Within revTPSS, the (11-20) surface plane of wurtzite indium antimonide in P63mc, #186 (slab thickness = 4.6 Å) is found to have an electron affinity of 3.60 eV. In the lab, InSb (cubic, F-43m) shows an electron affinity of 4.59 eV.